{"formula": "TiReO4", "sg": "Cmmm", "xc": "DFT (r2SCAN)", "ρ [g/cc]": 7.68, "cohesive energy (E_coh) [eV/atom]": 6.34, "total DOS at the Fermi energy [per eV per atom]": 0.054}